Simulation summary

Within TASK, a regular Si-Si bond with 2 added F atoms near the Si₄O₅N₂/Si(001) interface (0.1 Å from interface 2 on the amorphous Si₄O₅N₂ side) (remark: one site in one model; shallow levels aren't counted) is found to have a most stable charge state over the full Si bandgap of 0.00 e.